{"compound": "(110)-oriented tetragonal Ti₅S₄ surface", "space_group": "I4/m, tetragonal", "system": "13.2 Å thick film", "method": "HSE06", "density of electronic states g(E) within roughly 0.2 eV on either side of the Fermi level [states/eV per atom]": 0.437}
{"compound": "tetragonal Au₂Cu₂Sn", "space_group": "P4/mbm, tetragonal", "method": "PBEsol", "cell volume per atom [Å³/atom]": 16.1}
{"compound": "(112̄0)-oriented trigonal Ti₂Co₂NiSi₄ surface", "space_group": "P3̄m1, trigonal", "system": "3.8 Å thick film", "method": "HISS", "density of electronic states g(E) within roughly 0.2 eV on either side of the Fermi level [states/eV per atom]": 0.330}
{"compound": "orthorhombic PtPd₄Cu₃", "space_group": "Pmma, orthorhombic", "method": "PBEsol", "density of electronic states g(E) within roughly 0.4 eV on either side of the Fermi level [states/eV per atom]": 0.936}
{"compound": "(101̄0)-oriented hexagonal Ni₂Cu₃Al₃ surface", "space_group": "P6̄2m, hexagonal", "system": "5.6 Å thick film", "method": "r2SCAN", "density of electronic states g(E) within roughly 0.2 eV on either side of the Fermi level [states/eV per atom]": 0.587}
{"compound": "LaBi3", "space_group": "I4/mmm", "system": "(100) surface, 4.7 Å film", "method": "r2SCAN", "density of electronic states g(E) within roughly 0.2 eV on either side of the Fermi level [states/eV per atom]": 0.605}
{"compound": "orthorhombic Sc₄CP₂", "space_group": "Pbam, orthorhombic", "method": "r2SCAN", "formation energy per atom [eV atom⁻¹]": -1.26}
{"compound": "CsFeI4", "space_group": "P21/c", "system": "Te substituting for I (site 4 of 4), 1 in 16", "method": "N12", "remark": "not the ground state", "total magnetic moment per cell [μB]": 19, "largest on-site spin moment [μB]": 3.399}
{"compound": "triclinic Cs₂Rb₂Ag₃AuS₂Se₂", "space_group": "P1, triclinic", "method": "HSE06", "average nearest-neighbor distance ⟨d_NN⟩ [Å]": 2.733, "lattice constant a [Å]": 7.796, "b-axis length [Å]": 7.799, "unit-cell edge length c [Å]": 8.197, "mean separation ⟨d⟩ between silver and its 4 closest neighbors [Å]": 2.636, "mean separation ⟨d⟩ between gold and its 4 closest neighbors [Å]": 2.623}
{"compound": "trigonal MgPbSnS₃", "space_group": "P3m1, trigonal", "method": "PBEsol", "cell volume per atom [Å³/atom]": 22.4}
{"compound": "hexagonal Ru₄Ir", "space_group": "P6̄m2, hexagonal", "system": "palladium at the ruthenium position (site 1 of 5), 4.17% Pd-doped", "method": "HSE06", "density of electronic states g(E) within roughly 0.4 eV on either side of the Fermi level [states/eV per atom]": 0.637}
{"compound": "cubic HfB₁₂", "space_group": "Fm3̄m, cubic", "method": "optB86b-vdW", "density of electronic states g(E) within roughly 0.4 eV on either side of the Fermi level [states/eV per atom]": 0.099}